Simulation summary

rhombohedral Rh₂Te₃ [R3̄c] / DFT-r2SCAN / volume 23 Å³ per atom